{"compound": "single Ga dopant replacing a host atom 3.7 Å under the Cu(110) surface", "method": "rev-vdW-DF2", "Ga height above the topmost atoms of the clean surface [Å]": -3.72, "Ga offset from the lattice site [Å]": 0.02, "distance between Ga and the closest Cu atom [Å]": 2.56, "net Bader charge of Ga [e]": 0.26, "maximum displacement of the host atoms [Å]": 0.06}
{"compound": "amorphous Al2O3 with 7.2 F per nm²", "system": "Cl atom (bonded to Si, and to Al of the surface) of intact adsorbed SiH2Cl2, coverage 0.90 per nm²", "method": "HSE06 ΔSCF on r²SCAN+rVV10 geometries", "remark": "not checked against measurements; one small patch, and a learned potential made the glass; the surface is metastable, as it has a lower form", "ΔE_B(Cl 2p3/2) relative to Si-bonded Cl in SiH₂Cl₂ gas [eV]": 0.42}
{"compound": "Si(100)-(2×1), with one H on each dimer atom", "system": "etch step (*Si)2(*SiH)SiCl + Cl2(g) → (*Si)2SiCl2 + *SiHCl (Cl2 breaking the Si-Si dimer bond), 1.18 nm² cell", "method": "HSE06-D3(BJ)//r²SCAN+rVV10 with a ωB97M-V cluster correction", "remark": "r2SCAN+rVV10 missed its lab check on barriers; a lower path may exist", "forward activation barrier starting from the adsorbed reactant [eV]": 0.84, "energy of the TS referenced to the separated reactants [eV]": 0.56, "activation barrier in the reverse direction [eV]": 4.11, "E_a,overall (largest rise from any state to a later one) [eV]": 0.84}
{"compound": "ferroelectric orthorhombic HfO₂", "system": "silicon interstitial (Siᵢ), at the global minimum of its migration energy profile", "method": "PBEsol", "remark": "a rival form or path lies close; not checked against measurements", "relaxation volume in charge state +4 with the Fermi level at the valence band maximum [Å³]": 16.2, "charge-state +4 relaxation volume, Fermi level pinned to the conduction band edge [Å³]": 23.6}
{"compound": "non-crystalline InGaZnO₄ formed by cooling at 270 kelvin per picosecond", "system": "In atom (neighbours O at 2.00, 2.10, 2.12, 2.18 and 2.22 Å; nearest metal Ga at 3.06 Å; 2.76 Å from the defect) at interstitial H (charge +1; as a hydroxyl; nearest metals Zn at 2.5 Å, In at 2.8 Å, In at 2.8 Å, Ga at 3.0 Å and In at 3.1 Å)", "method": "r²SCAN ΔSCF", "remark": "not checked against measurements; a learned potential made the glass; without the cell's charged background, about 0.2 eV higher per unit of positive charge", "E_B(In 3d) − ⟨E_B(In 3d, defect-free film)⟩ [eV]": 0.28}
{"compound": "α-cristobalite SiO2(101) with 4.9 single silanols per nm²", "system": "Cl atom (in Cl3GaHHfO2; bonded to Hf; one of 3 alike) of the adsorbed product of the step Ga-O-H* + HfCl4 → Ga-O-HfCl3* + HCl (earlier: GaMe3 binds at O-H and loses Me as CH4, then H2O replaces the grafted group's Me with OH, releasing CH4 (twice)), coverage 0.61 per nm²", "method": "PBEsol ΔSCF on r²SCAN+rVV10 geometries", "remark": "its lab check passed, but had no case like this; the product may have lower forms", "Cl 2p3/2 XPS binding energy referred to the vacuum level of the surface before adsorption and calibrated to a single measured peak [eV]": 204.33}
{"compound": "(0001) face of ruthenium with 25% of its hcp hollows filled by oxygen in a 2×2 superstructure", "system": "C atom (in C10H9Ru; bonded to 2 C and Ru, and to 3 Ru of the surface) of the adsorbed product of the step RuCp2 → C10H9Ru* + H* (RuCp2 dissociates at a C-H bond of a ring), 0.99 nm⁻² coverage", "method": "r²SCAN+rVV10", "remark": "the product may have lower forms", "C–C bond length [Å]": 1.47, "r(C-Ru) [Å]": 2.19, "shortest C–Ru bond length to the surface [Å]": 2.07, "longest C–Ru bond length to the surface [Å]": 2.56, "vertical distance above the highest heavy atom of the adsorbate-free surface [Å]": 0.7}
{"compound": "the reaction TiCpCl2* + AlH(CH3)2Cl* → Ti(CH3)CpCl2* + AlH(CH3)Cl* on Al-terminated γ-TiAl(110)", "method": "rev-vdW-DF2", "remark": "this method missed its lab check; a bond is so stretched that an adsorbate may be little more than its pieces; the barrier may be far too high, as the path may not begin at the reactant's lowest pose; only an estimate, as no saddle converged; further bonds break past the saddle", "activation energy relative to the separately adsorbed reactants [eV]": 1.24}
{"compound": "reaction SiCl₂Br₂(g) → SiCl₂Br(g) + Br(g)", "method": "B2GP-PLYP-D3(BJ)//ωB97X-D3(BJ)", "remark": "not checked against measurements", "dissociation energy at 0 K [eV]": 3.81}
{"compound": "neutral Ga–As bond hydrolysis in Ga(OH)₂(H₂O)–AsH₂ (GaAs cluster model) in water", "system": "model with 2 extra explicit waters, bond hydrolysis in pure water", "method": "r²SCAN-D4/SMD//B3LYP-D4", "remark": "this method missed its lab check; includes the metal's uptake of water; the metal may hold too few waters", "relative Gibbs energy of the pre-reactive complex (25 °C, separated reactants as zero) [kJ/mol]": -12.0, "relative Gibbs free energy of transition state 1 (H transfer, 25 °C, separated reactants = 0) [kJ/mol]": 54.5, "Gibbs energy of the reaction intermediate referenced to the infinitely separated reactants (bond still intact, nothing newly coordinated to the metal except water, 25 °C) [kJ/mol]": 24.9, "G(product complex) − G(separated reactants) at 25 °C [kJ/mol]": 2.8}
{"compound": "Ru₂Si", "space_group": "No. 62", "system": "silicon interstitial (Siᵢ)", "method": "PBEsol", "remark": "the same calculation in r2SCAN missed its lab check on diffusion in compounds; a lower path may exist", "E_a of diffusion along [001], formation energy included, stoichiometric material at 300 °C [eV]": 4.03}
{"compound": "gas-phase dissociative electron attachment e⁻ + TiMeCl2 → TiMeCl⁻ + Cl", "method": "ωB97M-V//ωB97X-D3(BJ)", "remark": "not checked against measurements; a ground state's spin is unsure", "thermodynamic energy threshold E_thr at 0 K [eV]": 3.75}
{"compound": "hydrogen-passivated silicon (110) surface outside the reaction site", "system": "reaction SiH2Cl2(g) → SiH2Cl* + Cl* (dissociative adsorption; SiH2Cl goes to the Ge atom and Cl to the Si atom) at two bonded surface atoms (bare Si and bare Ge), in-plane supercell area 1.25 nm²", "method": "transition-state theory on rev-vdW-DF2//r²SCAN+rVV10", "remark": "r2SCAN+rVV10 missed its lab check on barriers", "log10 of the rate constant in s⁻¹ from the adsorbed state at 800 °C": 10.5, "log10 of the rate constant in s⁻¹ from the adsorbed state at 1000 °C": 10.6}
{"compound": "precursor complex in the gas-phase ligand metathesis of IrF₆ with AlCl₃ giving IrClF₅ and AlCl₂F", "system": "2S + 1 = 4", "method": "ωB97X-D3(BJ)", "distance between the Al and F atoms that become bonded in the reaction [Å]": 1.82, "Al–F Mayer BO (bond made in the reaction)": 0.65}
{"compound": "the reaction Mo(C6H6)2* → Mo(cyclo[CCHCHCHCHCH])(C6H6)* + H* on Mo(110) precovered with 1.7 C6H6 per nm²", "system": "1.75 nm² cell", "method": "harmonic transition-state theory on r²SCAN+rVV10//rev-vdW-DF2", "remark": "the same calculation in rev-vdW-DF2 missed its lab check on clean surfaces' barriers; may be too fast, as any rise to the separated fragments isn't counted", "base-10 logarithm of the forward reaction rate constant in s⁻¹ at 200 °C": 6.5, "base-10 logarithm of the forward reaction rate constant in s⁻¹ at 300 °C": 7.7, "base-10 logarithm of the forward reaction rate constant in s⁻¹ at 400 °C": 8.5}
{"compound": "ceria (CeO2)", "space_group": "Fm-3m", "system": "interstitial C", "method": "r²SCAN with HSE06 band edges", "remark": "a lower state may be missing", "zero-phonon transition energy for hole capture by the q = +3 defect [eV]": 2.32, "structural relaxation energy after a defect of charge +3 captures a hole [eV]": 0.44, "mean energy of the phonons coupled to hole capture by a centre of charge +3 [meV]": 73, "Huang–Rhys factor (lower bound) for hole capture in the +3 charge state": 6.1, "classical activation energy for non-radiative capture of a hole by the defect with charge +3 [eV]": 2.00, "PL band width W(300 K) for hole capture by the +3 state [eV]": 0.45}